DFT results

Task: estimate the r2SCAN with HSE06's shift result for a-Hf0.71Al0.19Sr0.1O1.81 (remark: a learned potential made the glass).
Answer: theoretical Tauc bandgap E_g 5.56 eV and optical constant n at 633 nm 1.990

Task: estimate the r2SCAN with HSE06's shift result for amorphous Hf59La30Ta11 oxide (remark: a learned potential made the glass).
Answer: theoretical Tauc bandgap E_g 5.20 eV and optical constant n at 633 nm 2.080

Q: What does r2SCAN with HSE06's shift give for a-Y0.45Si0.29Zr0.26O1.78 (remark: a learned potential made the glass)?
A: The theoretical Tauc bandgap E_g is 5.51 eV and the optical constant n at 633 nm is 1.920.

Q: What does r2SCAN with HSE06's shift give for amorphous silicon aluminum oxynitride (Si0.64Al0.36O0.642N0.785) (remark: a learned potential made the glass)?
A: The theoretical Tauc bandgap E_g is 4.79 eV and the optical constant n at 633 nm is 1.863.

Task: estimate the r2SCAN with HSE06's shift result for a-Se0.54Si0.25Ge0.21 (remark: a learned potential made the glass; this method failed a lab check: Tauc gap, between like materials).
Answer: theoretical Tauc bandgap E_g 1.56 eV

Task: estimate the r2SCAN with HSE06's shift result for a-Sn0.55In0.19Zr0.18Al0.08O1.86 (remark: a learned potential made the glass).
Answer: theoretical Tauc bandgap E_g 2.92 eV and optical constant n at 633 nm 2.053

Task: estimate the r2SCAN with HSE06's shift result for a-Sb0.39Se0.38Ge0.23 (remark: a learned potential made the glass; this method failed a lab check: Tauc gap, between like materials).
Answer: theoretical Tauc bandgap E_g 0.505 eV

Task: estimate the r2SCAN with HSE06's shift result for a-S0.58Ge0.42 (remark: a learned potential made the glass; this method failed a lab check: Tauc gap, between like materials).
Answer: theoretical Tauc bandgap E_g 1.67 eV